{"compound": "tetragonal Rb2HgO2(001)/tetragonal BaS3(100) heterojunction", "method": "r2SCAN+rVV10 with HSE06 band edges", "band offset VBM(Rb2HgO2) − VBM(BaS3) [eV]": 1.44, "band offset CBM(Rb2HgO2) − CBM(BaS3) [eV]": 2.38}
{"compound": "Fm-3m ThGe(100) on P42/nmc HfO2(001)", "method": "r2SCAN+rVV10", "shortest nearest-neighbor distance across the interface [angstrom]": 2.26, "interface dipole [eV]": -0.30}
{"compound": "Co on 4H-SiC(000-1)", "lab value": "Co on SiC: Schottky barrier for electrons = 1.4 eV (300 K, n-type, highest reported value)", "method": "r2SCAN with HSE06 band edges", "remark": "this method failed its lab check", "ΦBn [eV]": 1.54, "ΦBp [eV]": 1.59}
{"compound": "Fm-3m NiSi2(111) on P63/mmc SrAgP(0001)", "method": "r2SCAN+rVV10", "shortest nearest-neighbor distance across the interface [angstrom]": 2.27, "interface dipole [eV]": 0.17}
{"compound": "amorphous SiO2/largely crystalline HfO2 with an oxide layer of 50% Mg and 50% Sm", "method": "r2SCAN with HSE06's opening", "remark": "a learned potential made the glass; 4f levels left out", "calculated slab Eg [eV]": 4.933}
{"compound": "orthorhombic MgTe2O5(001)/monoclinic SrSiO3(11-1)", "method": "r2SCAN+rVV10", "interfacial work of separation [J/m^2]": 0.61, "shortest nearest-neighbor distance across the interface [angstrom]": 2.02, "interface dipole [eV]": -0.45}
{"compound": "tetragonal Zr5Te4(110)/trigonal Rb2PtC2(10-10)", "method": "r2SCAN+rVV10", "shortest nearest-neighbor distance across the interface [angstrom]": 2.74, "interface dipole [eV]": 2.23}
{"compound": "cubic LuRh2(110)/bcc V(110)", "method": "r2SCAN+rVV10", "interfacial work of separation [J/m^2]": 4.91, "shortest nearest-neighbor distance across the interface [angstrom]": 2.35, "work function difference (LuRh2 minus V) [eV]": -0.64}
{"compound": "hexagonal WSe2(0001)/trigonal CaMg2Sb2(10-11)", "method": "r2SCAN+rVV10", "interfacial work of separation [J/m^2]": 0.33, "shortest nearest-neighbor distance across the interface [angstrom]": 2.84, "interface dipole [eV]": 0.03}
{"compound": "delafossite PtCoO2(01-12)/hexagonal InN(11-20)", "method": "r2SCAN+rVV10", "shortest nearest-neighbor distance across the interface [angstrom]": 1.99, "interface dipole [eV]": 0.51}
{"compound": "Os(0001) deposited on PtCoO2(01−12)", "method": "r2SCAN+rVV10", "interfacial work of separation [J/m^2]": 2.64, "W_adh (upper limit 2 × metal surface energy) [J/m^2]": 2.64, "Young contact angle θY [deg]": 106, "separation between the metal and substrate slabs [angstrom]": 1.98}
{"compound": "I-42m Zr3GeO8(001) on Fm-3m TaC(100)", "method": "r2SCAN+rVV10", "remark": "this method missed its lab check", "out-of-plane static permittivity of the film's bulk crystal": 15.7, "bulk-crystal electronic permittivity of the film material in the film's out-of-plane direction": 4.56}